First-principles data

At the r2SCAN with a full core hole level, an O atom (neighbours Zn at 1.94 Å (which has 4 O), Zn at 1.95 Å (4 O), Zn at 2.01 Å (4 O), In at 2.11 Å (6 O)) in a-InGaZnO4 cooled at a rate of 3 × 10¹² K/s (pristine, quenched model 7, 1 eV broadening, energies calibrated against the measured ZnO peak) (remark: such values missed their lab check; a learned potential made the glass) shows an onset energy of the oxygen K-edge NEXAFS spectrum at the 0.25 Mb level of 532.59 eV, a centroid energy of the O K-edge absorption spectrum between 528 and 548 eV of 538.61 eV, an E_peak (O K-edge XAS, peak 1 of 2) of 535.8 eV and an energy position of oxygen K-edge XANES peak 2 of 2 of 539.5 eV.